Q: What does r²SCAN give for tetragonal FePd$_3$ (I4/mmm, no. 139)?
A: The volumetric mass density is 10.82 g/cm^3, the ΔE vs. competing phases is 6 meV/atom, the cohesive energy per atom is 4.39 eV atom⁻¹ and the DOS(E$_F$) is 0.46 per eV per atom.

Task: estimate the PBEsol result for the (110) face of cubic Nb$_6$RhAu (Pm$\bar{3}$, no. 200).
Answer: E$_{surf}$ 2.82 J/m2

Task: estimate the DD-RSH-CAM with spin-orbit coupling result for Ga7AlP8 (F-43m).
Answer: calculated VBM–CBM gap 2.31 eV

Task: estimate the r²SCAN result for the (110) face of tetragonal La$_{16}$RhSi$_{11}$ (P$\bar{4}$, no. 81).
Answer: E$_{surf}$ 1.01 J/m2

Task: estimate the r²SCAN result for tetragonal FeNi$_4$ (I4/m, no. 87).
Answer: shear modulus 94 GPa and Young's modulus 246 GPa

Task: estimate the r²SCAN+rVV10 result for the (0001) face of trigonal BiSiTe$_3$ (P$\bar{3}$1m, no. 162).
Answer: ionization potential 5.29 eV

Q: What does r²SCAN give for interstitial He in Hf2V2C3 (C2/m)?
A: The E$_{bind}$ (single He interstitial) is -2.75 eV, the volume occupied by a single inserted He atom is 4.9 Å³ and the difference in total cell magnetic moment (with minus without one interstitial He atom) is 0.00 μ_B.

Q: What does r²SCAN give for Li5YS4 (P2/m)?
A: The volume per atom is 17.4 Å^3/atom.

Q: What does r²SCAN give for the (0001) surface of Mg2BiN (R-3m) (remark: on the Mg side of (0001), nearest to Mg and N)?
A: The E$_a$(H$_2$(g) dissociative adsorption, r2SCAN) is 0.841 eV, the r²SCAN co-adsorption energy of adjacent H$_2$ fragments is -0.30 eV and the DFT-r2SCAN transition-state energy for bond cleavage in H$_2$ is 0.84 eV.

Task: estimate the r²SCAN+rVV10, against HSE06's band edges result for Ga replacing As (Ga$_\text{As}$) in orthorhombic Sb$_3$AsS$_6$ (Pmc2$_1$, no. 26).
Answer: acceptor transition level relative to the valence band maximum 1.37 eV and deepest defect transition level, from the nearer of the VBM and CBM 0.07 eV

Task: estimate the r²SCAN result for a neutral N monovacancy (V$_\text{N}$) in tetragonal EuRh$_2$B$_2$N (I4/mmm, no. 139) (N-rich growth conditions).
Answer: defect formation energy 2.20 eV

Q: What does HSE06 (on a learned potential's structures, which DFT didn't relax again where its forces were small, with any size correction from that potential's own relaxations, and in HSE06's lattice) give for trigonal CaMnTeO$_6$ (P312, no. 149) (ion: O, by: vacancy, directions: 3) (remark: here with no correction for the supercell's size)?
A: The E$_m$(V_O) for 3D percolation (HSE06) is 3.41 eV.

Task: estimate the r²SCAN+rVV10 result for rhombohedral MgHgTe$_2$ (R3m, no. 160).
Answer: ECS flatness 1.029 and area-weighted mean surface energy from the Wulff construction 0.37 J/m2

Q: What does HSE06 give for orthorhombic SrZn$_2$O$_3$ (Immm, no. 71)?
A: The calculated direct band gap is 3.62 eV, the volumetric mass density is 5.96 g/cm^3 and the ΔE vs. competing phases is 45 meV/atom.

Task: estimate the r²SCAN+rVV10 result for the (111) surface of NbZnGa2 (P4/mmm).
Answer: E$_{surf}$ 0.91 J/m2

Task: estimate the r²SCAN result for the (111) surface of HfZr15O32 (P1).
Answer: E$_{surf}$ 1.18 J/m2